DFT results

At the PBEsol level, the Cu-Ag compound CuAg₅ [#65] (+1.5% isotropic strain within the (001) plane) (remark: doubtful: the k-mesh, or the interpolation on it, may be too coarse) shows an electronic DOS in a window of about ±0.2 eV centered on the Fermi energy of 0.277 states/eV per atom.
At the MACE-MPA-0 (machine-learned potential) level, the Mn-Os-Al compound MnOs₆Al₅ [#65] shows a lowest optical phonon frequency at Γ (imaginary shown as negative) of 80.47 cm⁻¹.
According to HSE06, Cs2SeS2 [Cmc21] (-2% uniaxial strain along [001]) has a distance from sulfur to the furthest atom in its first coordination sphere of 2.214 Å.
At the r²SCAN level, CN₂NbTi₃ [#44] shows a ρ of 5.745 g/cc, a mean distance to the closest neighbouring atom of 2.092 Å, a lattice parameter a of 4.300 Å, a unit cell dimension b of 4.311 Å, a unit-cell edge length c of 8.623 Å and a mean first-shell distance ⟨R⟩ for the Ti site of 2.142 Å.
According to LDA, CdI2-type silicon disulfide has a reciprocal of the direction-averaged inverse hole effective mass of 0.469 m₀.
At the WC level, Hf2GaC [R3m] (at 6 GPa) shows an average Fermi velocity of 5.774 10⁵ m/s.
At the HSE06+D3 level, C₂H₆Zn [#14] (at 1 GPa) shows a CBM effective mass of 0.62 m₀.
According to HSE06, VSn₂PtS₈ (vanadium tin platinum sulfide) [#10] (remark: doubtful: the run may have ended in a false, metastable or unconverged electronic or spin state) has a computed electronic band gap of 0.00 eV.